First-principles data

compound; symmetry; system; theory; remark; isotropic ¹⁷O hyperfine coupling a [MHz]; axial ¹⁷O hyperfine coupling b (A∥ = a + 2b) [MHz]; quadrupole coupling eQVzz/h of ¹⁷O [MHz]; net spin on the atom (in its Voronoi cell) [electrons]
hafnium dioxide; Pca21, No. 29; Mg_Hf-Sc_Hf associate, charge 0, spin 1/2, about C1 symmetry, nucleus: O with 2 Hf at 2.12 to 2.16 Å and 1 Mg at 2.43 Å, with the most spin; PBEsol on HSE06 geometries; "a lower, rearranged state exists; the electron may be partly the host's own"; -22.4; -86.9; -9.35; 0.582
alpha-Al2O3; R-3c; Ir on Al's site, charge +1, spin 1/2, about C3 symmetry, nucleus: O with 3 Al at 1.85 to 2.01 Å and 1 Ir at 1.97 Å, 1.97 Å from the atom with the most spin, mean of 3 alike; DD-PBE0 on HSE06 geometries; -; -5.94; -9.05; -4.98; 0.048
monoclinic zirconium oxide; -; Au_Zr, charge +2, spin 1/2, about C1 symmetry, nucleus: O with 4 Zr at 2.16 to 2.28 Å, 2.54 Å from the atom with the most spin; PBEsol on HSE06 geometries; -; -5.07; -6.53; -0.51; 0.039